Simulation summary

NaOsOCl4 (C2/m)
functional: v2-sregTM
density of states N(E) averaged over approximately EF ± 0.2 eV: 0.539 states/eV per atom

hexagonal Zn5Au(10-10) surface (P-62m, no. 189), film 12.4 angstroms in thickness
functional: vdW-DF-C09
density of states N(E) averaged over approximately EF ± 0.2 eV: 0.222 states/eV per atom

orthorhombic NiRuTi2Ge2(100) surface (Pmn21, no. 31), film 5.7 angstroms in thickness
functional: PBEsol
remark: doubtful: the cells may differ in a second way, such as a distortion that only some of them made, so their differences needn't come from the stated change
density of states N(E) averaged over approximately EF ± 0.2 eV: 0.644 states/eV per atom

orthorhombic AgMo6(100) surface (Fmmm, no. 69), film 7.8 angstroms in thickness
functional: AM05
density of states N(E) averaged over approximately EF ± 0.2 eV: 0.904 states/eV per atom

tetragonal CuCo4Sc5(110) surface (P4/mmm, no. 123), film 8.7 angstroms in thickness
functional: optB88-vdW
density of states N(E) averaged over approximately EF ± 0.2 eV: 0.911 states/eV per atom

SrZn3 (Pmmn)
functional: HISS
density of states N(E) averaged over approximately EF ± 0.2 eV: 0.327 states/eV per atom

tetragonal GaCaBa(101) surface (P4/nmm, no. 129), film 12.9 angstroms in thickness
functional: r2SCAN
density of states N(E) averaged over approximately EF ± 0.2 eV: 1.589 states/eV per atom

tetragonal MgCaBa6(100) surface (I4/mmm, no. 139), film 6.4 angstroms in thickness
functional: HSE06
density of states N(E) averaged over approximately EF ± 0.2 eV: 0.710 states/eV per atom

orthorhombic AlCuNi(001) surface (Cmcm, no. 63), film 7.6 angstroms in thickness
functional: PBEsol
density of states N(E) averaged over approximately EF ± 0.2 eV: 0.442 states/eV per atom

tetragonal RhLaAsO(100) surface (P4/nmm, no. 129), film 4.1 angstroms in thickness
functional: HSE06
density of states N(E) averaged over approximately EF ± 0.2 eV: 0.697 states/eV per atom

Sc3Cu (Immm), (010) surface, 9.5 Å film
functional: HISS
density of states N(E) averaged over approximately EF ± 0.2 eV: 1.050 states/eV per atom

trigonal InY3Mg2 (P-3m1, no. 164)
functional: rev-vdW-DF2
density of states N(E) averaged over approximately EF ± 0.2 eV: 0.919 states/eV per atom